Simulation summary

Crystal; Space group; Case; Theory; Remark; Result
MoSeTe; P-6m2, No. 187; -; LDA; without LO-TO splitting; highest phonon wavenumber at q = 0 (without LO–TO splitting) 342 cm^-1
AuMg; Pm-3m, No. 221; constrained to the LiAu lattice; SCAN; -; calculated band gap 0.00 eV
InGa3P2As2; Amm2; -; LDA; -; reciprocal of the direction-averaged inverse hole effective mass 0.120 m₀
insizwaite (Bi2Pt); -; -; PBEsol; -; electronic DOS in a window of about ±0.4 eV centered on the Fermi energy 0.364 states/eV per atom